{"compound": "Pt-Au compound PtAu3", "space_group": "#47", "system": "(110) facet, 4.6 Å thick", "method": "r2SCAN+SOC", "vacuum work function [eV]": 5.54}